[DFT (r2SCAN)] CuZn₁₁Mo₁₂O₄₈ [P1]: E_above_hull = 2 meV/atom, cohesive energy (E_coh) = 5.06 eV atom⁻¹, theoretical density = 4.34 g/cm^3